DFT results

crystal & symmetry & case & method & remark & result \\
\hline
rutile IrO$_{2}$ & - & point defect Te$_\text{Ir}$, site fraction 1/16 & GGA-PBEsol & - & DOS within ~0.4 eV of E$_{F}$ 0.472 states/eV per atom \\
1T-SiTe$_{2}$ & - & - & rVV10 & - & DOS within ~0.4 eV of E$_{F}$ 0.541 states/eV per atom \\
ZrTi7N8 & Cmmm & O substituting for N (site 1 of 3), 1 in 16 & HSE & - & DOS within ~0.4 eV of E$_{F}$ 0.329 states/eV per atom \\
CuF$_{3}$ & Im$\bar{3}$, #204 & point defect F$_\text{i}^{0}$, 32 atoms per supercell & r2SCAN+D4 & doubtful: the cells may differ in a second way, such as a distortion that only some of them made, so their differences needn't come from the stated change & DOS within ~0.4 eV of E$_{F}$ 0.420 states/eV per atom \\
Sr6IrPt & P-31c & - & MS2 & - & DOS within ~0.4 eV of E$_{F}$ 0.610 states/eV per atom \\
Cu$_{3}$Ni$_{2}$Co$_{2}$ & R3m, #160 & point defect Fe$_\text{Ni}$ (site 1 of 2), 12.5% Fe-doped & r²SCAN & - & DOS within ~0.4 eV of E$_{F}$ 0.689 states/eV per atom; spin polarization around the Fermi energy -55.81 %; net μ$_{spin}$ per cell 21.51 Bohr magnetons; largest atomic spin magnetic moment 3.192 Bohr magnetons \\
Y$_{4}$Ge$_{2}$N & I4/mmm, #139 & point defect As$_\text{Ge}$, site fraction 1/10 & r2SCAN+SOC & - & DOS within ~0.4 eV of E$_{F}$ 0.600 states/eV per atom \\
Ga$_{2}$Cu$_{7}$Ca$_{3}$ & C2/m, #12 & point defect Ge$_\text{Ga}$, site fraction 1/6 & LDA & - & DOS within ~0.4 eV of E$_{F}$ 0.472 states/eV per atom \\
BiInAu$_{2}$Ba & I$\bar{4}$m2, #119 & - & optPBE-vdW & - & DOS within ~0.4 eV of E$_{F}$ 0.508 states/eV per atom \\
Sn$_{2}$Zn$_{2}$Ba$_{3}$ & C2/m, #12 & point defect Sr$_\text{Ba}$ (8-fold site), site fraction 1/12 & r2SCAN+SOC & - & DOS within ~0.4 eV of E$_{F}$ 0.558 states/eV per atom \\
Pb & I4$_{1}$/amd, #141 & - & r²SCAN & - & DOS within ~0.4 eV of E$_{F}$ 0.548 states/eV per atom \\
MnTi2O4 & I41/amd & neutral Mn vacancy, 28-atom cell & r²SCAN & - & DOS within ~0.4 eV of E$_{F}$ 0.467 states/eV per atom; spin polarization around the Fermi energy 23.03 %; net μ$_{spin}$ per cell 18.44 Bohr magnetons; largest atomic spin magnetic moment 4.391 Bohr magnetons \\
Zn$_{2}$Au$_{2}$YMg & P$\bar{3}$m1, #164 & point defect Cd$_\text{Zn}$, site fraction 1/12 & OFR2 & - & DOS within ~0.4 eV of E$_{F}$ 0.450 states/eV per atom \\
1T-PtSe$_{2}$ & P$\bar{3}$m1, #164 & point defect Mg$_\text{Pt}$, 16.7% Mg-doped & HSE06+D3(BJ) & - & DOS within ~0.4 eV of E$_{F}$ 0.203 states/eV per atom \\
Sn$_{8}$Ge$_{3}$Si$_{5}$ & Pm, #6 & point defect P$_\text{Si}$ (site 3 of 5), site fraction 1/10 & r2SCAN+rVV10 & - & DOS within ~0.4 eV of E$_{F}$ 0.141 states/eV per atom \\
AlCu$_{5}$Ag$_{6}$ & Amm2, #38 & - & LDA & - & DOS within ~0.4 eV of E$_{F}$ 0.317 states/eV per atom \\
Pb$_{2}$ZrHfMg$_{4}$ & P4/mmm, #123 & - & HISS & - & DOS within ~0.4 eV of E$_{F}$ 0.368 states/eV per atom; ΔE$_{mix}$ vs. P4/mmm Mg$_{2}$HfPb and P4/mmm Mg$_{2}$ZrPb -0.453 meV atom⁻¹ \\
Cu8Al3 & C2/m & Pb substituting for Al (next to 1 Al and 11 Cu), 11.1% Pb & GGA-PBEsol & - & DOS within ~0.4 eV of E$_{F}$ 0.266 states/eV per atom \\
PtCo$_{2}$W & I$\bar{4}$m2, #119 & point defect V$_\text{Co}^{0}$ (site 2 of 2), 36 atoms per supercell & BEEF-vdW & - & DOS within ~0.4 eV of E$_{F}$ 0.978 states/eV per atom; spin polarization around the Fermi energy -33.72 %; net μ$_{spin}$ per cell 13.1 Bohr magnetons; largest atomic spin magnetic moment 1.164 Bohr magnetons \\
Mg$_{2}$B & P$\bar{3}$m1, #164 & point defect C$_\text{B}$, site fraction 1/18 & r2SCAN+SOC & - & DOS within ~0.4 eV of E$_{F}$ 0.278 states/eV per atom \\
Pd$_{2}$Sc$_{3}$ & R$\bar{3}$, #148 & point defect W$_\text{Sc}$ (10-fold site), site fraction 1/18 & GGA-PBEsol & - & DOS within ~0.4 eV of E$_{F}$ 1.046 states/eV per atom \\
WIr & Cmmm & - & BEEF-vdW & - & DOS within ~0.4 eV of E$_{F}$ 0.750 states/eV per atom \\
Pd$_{4}$TaMg$_{3}$ & P4/mmm, #123 & point defect Nb$_\text{Ta}$, site fraction 1/4 & GGA-PBEsol & - & DOS within ~0.4 eV of E$_{F}$ 0.413 states/eV per atom \\
RhBa$_{2}$ & P4$_{2}$/mnm, #136 & point defect Ba$_\text{i}^{0}$, 24 atoms per supercell & HSE & - & DOS within ~0.4 eV of E$_{F}$ 0.638 states/eV per atom \\
TiWCN & P3 & V substituting for Ti (site 3 of 3), 1 in 9 & BEEF-vdW & - & DOS within ~0.4 eV of E$_{F}$ 0.343 states/eV per atom \\
CoFeIr$_{2}$Zr$_{2}$ & C2/m, #12 & - & mBEEF & - & DOS within ~0.4 eV of E$_{F}$ 0.743 states/eV per atom; spin polarization around the Fermi energy -20.77 %; largest atomic spin magnetic moment 2.769 Bohr magnetons \\
Pt$_{2}$Ru$_{3}$La$_{8}$ & P$\bar{1}$, #2 & point defect V$_\text{Ru}^{0}$ (6-fold site), 26 atoms per supercell & r²SCAN & - & DOS within ~0.4 eV of E$_{F}$ 0.769 states/eV per atom \\
cubic SnNb$_{3}$ & - & point defect Au$_\text{Nb}$, site fraction 1/24 & r²SCAN & - & DOS within ~0.4 eV of E$_{F}$ 0.875 states/eV per atom \\
In$_{7}$Sc$_{3}$ & P$\bar{1}$, #2 & point defect Nb$_\text{Sc}$ (next to 10 In and 2 Sc), site fraction 1/9 & HSE & - & DOS within ~0.4 eV of E$_{F}$ 0.386 states/eV per atom \\
Cu$_{2}$NiCo$_{5}$ & Pmm2, #25 & point defect V$_\text{Ni}^{0}$, 32 atoms per supercell & GGA-PBEsol & - & DOS within ~0.4 eV of E$_{F}$ 1.092 states/eV per atom; spin polarization around the Fermi energy -65.44 %; net μ$_{spin}$ per cell 33.87 Bohr magnetons; largest atomic spin magnetic moment 1.681 Bohr magnetons \\
VMo$_{3}$Se$_{8}$ & P$\bar{6}$m2, #187 & - & rVV10 & - & DOS within ~0.4 eV of E$_{F}$ 0.175 states/eV per atom; spin polarization around the Fermi energy -25.32 %; largest atomic spin magnetic moment 0.924 Bohr magnetons \\
Pt2In3 & P-3m1 & - & LDA & - & DOS within ~0.4 eV of E$_{F}$ 0.236 states/eV per atom \\